First-principles data

Formula & Symmetry & System & Functional & Remark & Result \\
\hline
Sc2FeAu & P4/mmm & neutral Fe-on-Au antisite, 32-atom cell, from the pure elements & DFT (r2SCAN) & doubtful: the cells may be in different spin or electronic states, so their differences needn't come from the stated change & formation energy 1.10 eV \\
Ca₅Sr₄Ba₄ & I4/m & (101) face, 5.5 Å film & SOGGA & - & density of states within about 0.2 eV of the Fermi level 1.554 states/eV per atom \\
Sn₂ZnAg₆ & Immm & neutral Ag vacancy defect (10-fold site), 27-atom cell, from the pure elements & DFT (PBEsol) & - & formation energy 0.69 eV \\
GaRh₅Y₆ & Immm & (001) face, 14.5 Å film & hybrid DFT (HSE06) & doubtful: it includes the strain energy of another functional's geometry & surface energy 1.25 J/m² \\
TaHfSe₂Te₂ & C2/m & - & r²SCAN+D3(BJ)-ATM & - & formation energy -0.92 eV per atom \\
Sn₂MoO₆ & P4₂/mnm & (001) face, 9.7 Å film & DFT (r2SCAN) & - & surface energy 0.62 J/m² \\
InNiO3 & Pnma & (001) surface, 10.2 Å film & BEEF-vdW & - & magnetic moment 0.19 μB per atom \\
ordered MgS₀.₅Te₀.₅ & R3m & neutral Mg vacancy defect (next to 1 S and 3 Te), 64-atom cell, from the pure elements & r²SCAN+D3(BJ) & - & formation energy 3.81 eV \\